First-principles data

formula; symmetry; case; method; result
BeZnGeSiAs4; I-4; (110) surface, slab: large; the study of adsorption in HSE06+D4 (starting from r²SCAN's structures); adsorption energy E_ads of CO calculated using HSE06 with the D4 dispersion correction -0.94 eV
Cs2 Sn1 Te4 Zr1; Pbcm; (100) face; the study of adsorption in HSE06+D4 (starting from r²SCAN+rVV10's structures); adsorption energy E_ads of CO calculated using HSE06 with the D4 dispersion correction -0.25 eV
BaSc2Te4; P2/m; (001) surface; the study of adsorption in HSE06+D4 (starting from r²SCAN's structures); adsorption energy E_ads of CO calculated using HSE06 with the D4 dispersion correction -0.40 eV
In1 K1 O2; R-3m; (10-14) face; the study of adsorption in HSE06+D4 (starting from r²SCAN's structures); adsorption energy E_ads of CO calculated using HSE06 with the D4 dispersion correction -0.76 eV
MgCoFeO4; Imma; (110) surface; the study of adsorption in HSE06+D4 (starting from r²SCAN's structures); "adsorption energy E_ads of CO calculated using HSE06 with the D4 dispersion correction -1.37 eV; adsorption energy E_ads of H2O calculated using HSE06 with the D4 dispersion correction -1.10 eV; HSE06-D4 relative adsorption energy ΔΔE_ads(CO − H2O) -0.27 eV"
K1 N2 O2 Zr3; R-3m; (0001) face; the study of adsorption in HSE06+D4 (starting from r²SCAN's structures); adsorption energy E_ads of CO calculated using HSE06 with the D4 dispersion correction -0.28 eV
Ge1 Se2; Fdd2; (110) face; the study of adsorption in HSE06+D4 (starting from r²SCAN+rVV10's structures); adsorption energy E_ads of CO calculated using HSE06 with the D4 dispersion correction -0.16 eV
Cu1 Na3 Nb4 O12; P-1; (001) face; the study of adsorption in HSE06+D4 (starting from r²SCAN's structures); "adsorption energy E_ads of CO calculated using HSE06 with the D4 dispersion correction -1.01 eV; adsorption energy E_ads of H2O calculated using HSE06 with the D4 dispersion correction -0.57 eV; HSE06-D4 relative adsorption energy ΔΔE_ads(CO − H2O) -0.44 eV"